First-principles data

crystal & case & method & remark & result \\
\hline
Ge(001)-(2×1) with all other surface sites capped by H & reaction SiH4(g) → SiH3* + H* (dissociative adsorption) at the two atoms of one dimer (bare Ge and bare Ge), periodic surface cell, 2.56 nm² & transition-state theory on HSE06-D3(BJ)//r2SCAN+rVV10 with a ωB97M-V cluster correction & r2SCAN+rVV10 missed its lab check on barriers & common logarithm of the barrier-crossing frequency per free site, in s⁻¹, from the gas at 1 Torr and 300 °C -0.4; common logarithm of the barrier-crossing frequency per free site, in s⁻¹, from the gas at 1 Torr and 400 °C 0.1; common logarithm of the barrier-crossing frequency per free site, in s⁻¹, from the gas at 1 Torr and 500 °C 0.6; log10 of the rate coefficient in s⁻¹ for crossing the barrier out of the adsorbed state at 300 °C 5.5; log10 of the rate coefficient in s⁻¹ for crossing the barrier out of the adsorbed state at 400 °C 6.5; log10 of the rate coefficient in s⁻¹ for crossing the barrier out of the adsorbed state at 500 °C 7.2 \\
low-cristobalite SiO$_{2}$(101) carrying 4.9 single silanol (≡Si–OH) sites per nm² & etch step (*O)Si(OH)3 + HF(g) → *OH + SiF(OH)3(g) (HF breaking the last Si-O back bond; once the site has reacted with 2 H2O), supercell cross-section 1.63 nm² & transition-state theory on RPBE//r2SCAN+rVV10 & r2SCAN+rVV10 missed its lab check on barriers & log10 of the elementary-step rate per free surface site in s⁻¹ from the gas at p = 1 Torr and T = 250 °C -10.4; log10 of the elementary-step rate per free surface site in s⁻¹ from the gas at p = 1 Torr and T = 600 °C -5.6; common logarithm of the rate coefficient in s⁻¹ for crossing the barrier from the adsorbed state at 25 °C -15.9; common logarithm of the rate coefficient in s⁻¹ for crossing the barrier from the adsorbed state at 250 °C -3.9; common logarithm of the rate coefficient in s⁻¹ for crossing the barrier from the adsorbed state at 600 °C 2.6 \\
Si(001)-(2×1) with all other surface sites capped by H & reaction Si2H6(g) → SiH3* + SiH3* (dissociative adsorption; SiH3 goes to the Si atom and SiH3 to the Ga atom) at the two atoms of one dimer (bare Si and bare Ga), periodic surface cell, 2.36 nm² & transition-state theory on HSE06-D3(BJ)//r2SCAN+rVV10 with a ωB97M-V cluster correction & r2SCAN+rVV10 missed its lab check on barriers & common logarithm of the barrier-crossing frequency per free site, in s⁻¹, from the gas at 1 Torr and 400 °C 0.9; common logarithm of the barrier-crossing frequency per free site, in s⁻¹, from the gas at 1 Torr and 600 °C 1.2; common logarithm of the barrier-crossing frequency per free site, in s⁻¹, from the gas at 1 Torr and 800 °C 1.5; common logarithm of the barrier-crossing frequency per free site, in s⁻¹, from the gas at 1 Torr and 1000 °C 1.8; log10 of the rate coefficient in s⁻¹ for crossing the barrier out of the adsorbed state at 400 °C 7.7; log10 of the rate coefficient in s⁻¹ for crossing the barrier out of the adsorbed state at 600 °C 8.8 \\
bare Pd(111) & etch step SF6(g) → F (on 1 Pd) + F (on 3 Pd) + SF4 (on 1 Pd), where the SF4 is held only through its F, with no bond from its S to the surface (SF6 breaking its S-F bond), 1.05 nm² cell & transition-state theory on RPBE//r2SCAN+rVV10 & not checked against measurements; its electronic state is in doubt & log10 of the gas-surface reaction rate per open site in s⁻¹ at 1 Torr and 25 °C, gas phase as the initial state -12.5; log10 of the gas-surface reaction rate per open site in s⁻¹ at 1 Torr and 250 °C, gas phase as the initial state -5.1; log10 of the gas-surface reaction rate per open site in s⁻¹ at 1 Torr and 600 °C, gas phase as the initial state -0.9 \\
H-terminated Si$_{0.5}$Ge$_{0.5}$(001)-(2×1), pseudomorphically strained to Si (−2.0%) & reaction SiH4(g) + H* → SiH3* + H2(g) (exchange with a surface group; the molecule's Si atom gives one of its own H atoms to the leaving group, and takes the surface's) at a surface Si atom, periodic surface cell, 2.36 nm² & transition-state theory on rev-vdW-DF2//r2SCAN+rVV10 & not checked against measurements; one random arrangement of the alloy & common logarithm of the barrier-crossing frequency per free site, in s⁻¹, from the gas at 1 Torr and 400 °C -10.2; common logarithm of the barrier-crossing frequency per free site, in s⁻¹, from the gas at 1 Torr and 600 °C -6.5; common logarithm of the barrier-crossing frequency per free site, in s⁻¹, from the gas at 1 Torr and 800 °C -4.1; common logarithm of the barrier-crossing frequency per free site, in s⁻¹, from the gas at 1 Torr and 1000 °C -2.5 \\
otherwise H-covered Si(001)-2×1 & reaction GeH3CH3(g) → GeH2CH3* + H* (dissociative adsorption) at the two atoms of one dimer (bare Si and bare Si), 2.36 nm² cell & transition-state theory on HSE06-D3(BJ)//r2SCAN+rVV10 & r2SCAN+rVV10 missed its lab check on barriers & common logarithm of the barrier-crossing frequency per free site, in s⁻¹, from the gas at 1 Torr and 400 °C 3.7; common logarithm of the barrier-crossing frequency per free site, in s⁻¹, from the gas at 1 Torr and 600 °C 3.3; common logarithm of the barrier-crossing frequency per free site, in s⁻¹, from the gas at 1 Torr and 800 °C 3.1; common logarithm of the barrier-crossing frequency per free site, in s⁻¹, from the gas at 1 Torr and 1000 °C 2.9; log10 of the rate coefficient in s⁻¹ for crossing the barrier out of the adsorbed state at 400 °C 10.0; log10 of the rate coefficient in s⁻¹ for crossing the barrier out of the adsorbed state at 600 °C 10.4 \\
H-terminated GaN(0001)-(2×2) with N adatoms & reaction H(g) + H* → H2(g) (abstraction by a radical) at a surface N adatom, periodic surface cell, 1.05 nm² & transition-state theory on HSE06-D3(BJ)//r2SCAN+rVV10 & r2SCAN+rVV10 missed its lab check on barriers & common logarithm of the barrier-crossing frequency per free site, in s⁻¹, from the gas at 1 Torr and 700 °C 3.4; common logarithm of the barrier-crossing frequency per free site, in s⁻¹, from the gas at 1 Torr and 900 °C 3.8; common logarithm of the barrier-crossing frequency per free site, in s⁻¹, from the gas at 1 Torr and 1100 °C 4.1 \\
bare r-TiO$_{2}$(110) (r = rutile) & etch step COF2(g) → COF (on 1 O) + F (on 1 Ti) (COF2 breaking its C-F bond), 1.15 nm^2 surface supercell & transition-state theory on r2SCAN+rVV10 & not checked against measurements; sensitive to the slab's thickness & log10 of the gas-surface reaction rate per open site in s⁻¹ at 1 Torr and 250 °C, gas phase as the initial state 0.7; log10 of the gas-surface reaction rate per open site in s⁻¹ at 1 Torr and 600 °C, gas phase as the initial state 1.0; log10 of the unimolecular rate constant in s⁻¹ at 25 °C, adsorbed state to transition state 0.2; log10 of the unimolecular rate constant in s⁻¹ at 250 °C, adsorbed state to transition state 5.3; log10 of the unimolecular rate constant in s⁻¹ at 600 °C, adsorbed state to transition state 8.0 \\
otherwise H-covered 4H-SiC(000-1) & reaction H(g) + CH3* → CH2* + H2(g) (abstraction by a radical) at a surface C atom, a neighbouring C bears H, 0.98 nm² cell & transition-state theory on HSE06-D3(BJ)//r2SCAN+rVV10 & r2SCAN+rVV10 missed its lab check on barriers & common logarithm of the barrier-crossing frequency per free site, in s⁻¹, from the gas at 1 Torr and 1100 °C 4.9; common logarithm of the barrier-crossing frequency per free site, in s⁻¹, from the gas at 1 Torr and 1350 °C 5.0; common logarithm of the barrier-crossing frequency per free site, in s⁻¹, from the gas at 1 Torr and 1600 °C 5.1 \\
β-Si$_{3}$N$_{4}$(0001) surface with 6.0 NH$_{2}$/nm² and 6.0 NH/nm² & reaction N-Hf(NH2)2(NMe2)* + NH3 → N-Hf(NH2)3* + HNMe2 (co-reactant's ligand exchange; following N-H* + Hf(NMe2)4 → N-Hf(NMe2)3* + HNMe2 and then N-Hf(NMe2)3* + NH3 → N-Hf(NH2)(NMe2)2* + HNMe2 and then N-Hf(NH2)(NMe2)2* + NH3 → N-Hf(NH2)2(NMe2)* + HNMe2; the grafted Hf is bonded to one N, one NH and one NH2 of the surface), periodic surface cell, 1.50 nm² & transition-state theory on HSE06-D3(BJ)//r2SCAN+rVV10 & r2SCAN+rVV10 missed its lab check on barriers; the products lie above the transition state & common logarithm of the barrier-crossing frequency per free site, in s⁻¹, from the gas at 1 Torr and 100 °C 0.7; common logarithm of the barrier-crossing frequency per free site, in s⁻¹, from the gas at 1 Torr and 200 °C 1.0; common logarithm of the barrier-crossing frequency per free site, in s⁻¹, from the gas at 1 Torr and 300 °C 1.2; common logarithm of the barrier-crossing frequency per free site, in s⁻¹, from the gas at 1 Torr and 400 °C 1.3; log10 of the rate coefficient in s⁻¹ for crossing the barrier out of the adsorbed state at 100 °C 2.9; log10 of the rate coefficient in s⁻¹ for crossing the barrier out of the adsorbed state at 200 °C 5.1 \\
ZnF$_{2}$(110) surface & ligand transfer F* + SiCl4 → Cl* + SiFCl3, which hands Cl to a top Zn atom (originally bonded to 5 F), 1.65 nm^2 surface supercell & transition-state theory on rev-vdW-DF2//r2SCAN+rVV10 & r2SCAN+rVV10 missed its lab check on barriers & log10 of the gas-surface reaction rate per open site in s⁻¹ at 1 Torr and 150 °C, gas phase as the initial state 0.2; log10 of the gas-surface reaction rate per open site in s⁻¹ at 1 Torr and 250 °C, gas phase as the initial state 0.3; log10 of the gas-surface reaction rate per open site in s⁻¹ at 1 Torr and 350 °C, gas phase as the initial state 0.4; log10 of the unimolecular rate constant in s⁻¹ at 150 °C, adsorbed state to transition state 4.9; log10 of the unimolecular rate constant in s⁻¹ at 250 °C, adsorbed state to transition state 6.3; log10 of the unimolecular rate constant in s⁻¹ at 350 °C, adsorbed state to transition state 7.2 \\
clean InP(001)-2×4 with mixed dimers & reaction H2S(g) → SH* + H* (dissociative adsorption; SH goes to the In atom and H to the P atom) at the two atoms of one dimer (bare In and bare P), 2.77 nm² cell & transition-state theory on HSE06-D3(BJ)//r2SCAN+rVV10 & r2SCAN+rVV10 missed its lab check on barriers & common logarithm of the barrier-crossing frequency per free site, in s⁻¹, from the gas at 1 Torr and 400 °C 4.2; common logarithm of the barrier-crossing frequency per free site, in s⁻¹, from the gas at 1 Torr and 550 °C 4.0; common logarithm of the barrier-crossing frequency per free site, in s⁻¹, from the gas at 1 Torr and 700 °C 3.8; log10 of the rate coefficient in s⁻¹ for crossing the barrier out of the adsorbed state at 400 °C 9.4; log10 of the rate coefficient in s⁻¹ for crossing the barrier out of the adsorbed state at 550 °C 9.8; log10 of the rate coefficient in s⁻¹ for crossing the barrier out of the adsorbed state at 700 °C 10.0 \\